First-principles data

When cesium chromium sulfide (Cs2CrS4) in Pnma is calculated with r2SCAN+rVV10, the formation energy is -1.05 eV/atom.
We ran r2SCAN on W5Mo7 intermetallic in C2/m and found that its elastic constant (C11) is 472 GPa, its elastic constant (C12) is 180 GPa, its elastic constant (C13) is 225 GPa, its elastic constant (C22) is 518 GPa, its elastic constant (C23) is 180 GPa and its elastic constant (C33) is 473 GPa.
We ran r2SCAN+rVV10 on C13H16O4S in P2_1 and found that its electron density of states mass is 5.2 m_e, its effective density of conduction states at 300 K is 3e+20 per cm³, its distance to the next conduction band is 0.00 eV, its hole mass is 13 m_e, its hole density of states mass is 10 m_e and its effective density of valence states at 300 K is 7.9e+20 per cm³.
When recoil-free γ-ray resonance absorption by ruthenium-99 in MgNiRuIn intermetallic in F-43m is calculated with r2SCAN, the isomer shift against Ru metal (Ru) is -0.64 mm/s and the quadrupole coupling (Ru) is 0.00 mm/s.
When SrSbS2F in P4/nmm is calculated with r2SCAN+rVV10, the volume is 21.6 Å³/atom.
When Hf2CrAl intermetallic in P4/mmm is calculated with r2SCAN, the magnetisation is 0.12 T and the spin polarisation at Fermi level is -72 %.
When Y3Rh9Sn3As2 in P-62m is calculated with HSE06, the theoretical band gap is 0.00 eV.
We ran r2SCAN + spin-orbit coupling on vanadium iron ruthenium arsenide (V2FeRuAs2) in Pm and found that its valence spin splitting is 0.00 meV and its conduction spin splitting is 0.00 meV.
When cesium beryllium plutonium selenide (CsBePuSe3) in P2_1/m is calculated with r2SCAN+rVV10, the electron effective mass is 21.00 m_e.
We ran r2SCAN on Sc2CuAu intermetallic in P4/mmm and found that its nearest neighbours (Sc–Au) is 2.87 Å and its nearest neighbours (Sc–Cu) is 2.87 Å.
We ran r2SCAN on V12Rh3Pt intermetallic in Pmmm and found that its states at the Fermi level is 0.72 per eV per atom.
We ran r2SCAN on LiCaBO3 (lithium calcium borate) in Pbca and found that its field gradient Vzz (Li) is -0.164 ×10²¹ V/m², its field gradient's asymmetry (Li) is 0.64, its quadrupole coupling size (Li) is 0.158 MHz, its highest NQR line (Li) is 0.084 MHz, its field gradient Vzz (Ca) is 1.24 ×10²¹ V/m² and its field gradient's asymmetry (Ca) is 0.47.